| Compound | Case | Theory | Remark | per-cell infrared absorption intensity for light polarized normal to the surface [km/mol] |
|---|---|---|---|---|
| α-cristobalite SiO2(101) with 4.9 single silanols per nm² | band of the rock of CH3 bonded to C (the 3rd highest in wavenumber of 3 such; one mode per cell) at the reacting site after the step O-H* + Mo(NtBu)2(NMe2)2 → O-Mo(NtBu)2(NMe2)* + HNMe2, 1.6 nm² cell | DFT (PBEsol) | not checked against measurements; the product may have lower forms; less sure, as it couples to atoms that were held | 0.6 |